Computed values

When P on Si's site with added H near the interface of pseudomorphic Si0.5Ge0.5 on Si(001) (3.4 Å into the Si from interface 1) is calculated with TASK (remark: one site in one model; one charge is only metastable; the passivant doesn't stay bonded at the defect; the same calculation in HSE06 missed its lab check), the Et − Ev (+2/+1), Si0.5Ge0.5 is -0.27 eV.

We ran TASK on a Si dangling bond (backed by two Si and one Ge) with B in place of the Si near the interface of SiO2 on Si0.5Ge0.5(001) strained to Si (0.8 Å deep in Si0.5Ge0.5, measured from interface 2) (remark: one site in one model; the same calculation in HSE06 missed its lab check) and found that its Et − Ev (0/-1), Si0.5Ge0.5 is 0.29 eV.